With r2SCAN+D3(BJ), we obtain for Si on the S site (site 1 of 3) in orthorhombic Cu2ZnGeS4 (sublattice concentration 1/16) (remark: doubtful: it includes the strain energy of another functional's geometry) a substitution energy of 2.83 eV.
Calculations on CuMoO4-III with r2SCAN (remark: not the ground state) yield a largest spin moment on one atom of 0.686 μB.
Calculations on As substituting for O in ZrSiO4 (space group I41/amd) (1 in 32) with r2SCAN yield a net spin moment of the cell of 1 μB and a largest spin moment on one atom of 0.333 μB.
Calculations on the (100) surface of K5H4F (space group Immm) (3.9 Å film) with r2SCAN yield a calculated band gap of 3.16 eV.
With PBEsol, we obtain for the (10-10) surface of C14 CeOs2 (space group P63/mmc) (9.2 Å film) a calculated band gap of 0.00 eV. Experiment gives bulk CeOs2 (C14 (MgZn2 type), P63/mmc) a band gap of 0 eV (a metal, no gap).
With PBEsol, we obtain for NiPt3TiSi3 (space group Cmm2) a density of states within about 0.4 eV of the Fermi level of 0.534 states/eV per atom.
With PBEsol, we obtain for Zr8Ga2BC (space group P422) a volume of 17.5 Å³/atom.
With GFN1-xTB (tight binding), we obtain for a neutral Si-on-C antisite (site 2 of 8) in TaSi7C8 (space group Cm) (32-atom cell) a density of states within about 0.4 eV of the Fermi level of 0.133 states/eV per atom.